Calculated properties

gas-phase dissociation AlCl2(OiPr)⁺ → AlCl(OiPr)⁺ (rearranged) + Cl by ωB97M-V//ωB97X-D3(BJ) (remark: not checked against measurements) => ΔE_diss(0 K) 2.25 eV
SiFN(CH₃)₂_ads → SiN(CH₃)₂_ads + F_ads on silicon-terminated Mo₃Si(110) by r2SCAN+rVV10//rev-vdW-DF2 (remark: not checked against measurements) => surface reaction energy ΔE, each adsorbate in its own cell 0.46 eV